Calculated properties

We ran PBEsol on Hg$_2$Zn$_3$Se$_2$STe$_2$ [#8] and found that its formation energy referenced to the Cm phases of Hg$_2$Zn$_3$Se$_3$Te$_2$ and Hg$_2$Zn$_3$S$_3$Te$_2$ is 0.195 meV atom⁻¹.